DFT results

compound, space group, case, theory, formation energy [eV per atom], lab value
FeScI, "F-43m, #216", no spin, DFT (r2SCAN), 0.2, -
zinc orthovanadate (Zn3V2O8), "R-3m, #166", -, DFT (r2SCAN), -2.1, -
KTlTi2V2O10, "Pna21, #33", -, r2SCAN+U, -2.6, -
Zr4CoNi, I422, -, DFT (r2SCAN), -0.2, -
Cu7Pd2Te12, P-31m, -, r2SCAN+rVV10, -0.1, -
CdTeO3, Pbca, -, r2SCAN+rVV10, -1.3, CdTeO3 (phase not stated): formation enthalpy = -645.6 kJ/mol (crystalline)
Ge4Si5O18, C2, -, DFT (r2SCAN), -2.5, -
Zr3C2N, "P-3m1, #164", -, DFT (r2SCAN), -1.4, -
Sc2HfPt3, "Cmcm, #63", -, DFT (r2SCAN), -1.3, -
ReAsSe, Pmn21, -, r2SCAN+rVV10, -0.2, -
Cs4Zn5BeTe8, "I222, #23", -, DFT (r2SCAN), -0.9, -
BaSrZnTe3, "Pnma, #62", -, DFT (r2SCAN), -1.5, -
Ag4Mn3O8, "R32, #155", -, r2SCAN+U, -1.2, -
Fe5Ir3, "Cmmm, #65", -, DFT (r2SCAN), -0.2, -
HgMo3Se6, "P-3m1, #164", -, r2SCAN+rVV10, -0.7, -
HfMo, "Pm-3m, #221", -, DFT (r2SCAN), 0.1, -
MnAlSi, "P4/nmm, #129", -, DFT (r2SCAN), -0.3, -
Al2CrO6, "P42/mnm, #136", -, DFT (r2SCAN), -2.4, -
Li2CrF4, C2/m, -, r2SCAN+U, -2.9, -
Nb3Sb2Te5, "I-43m, #217", no spin, r2SCAN+rVV10, -0.5, -
CsTlTi4V6O24, "P21, #4", -, r2SCAN+U, -2.6, -
YSiS, "P4/nmm, #129", -, DFT (r2SCAN), -1.4, -
MgPdF6, "Pn-3, #201", -, DFT (LDA), -2.3, -
Rb3MgTiBr9, "P-31m, #162", -, DFT (r2SCAN), -1.7, -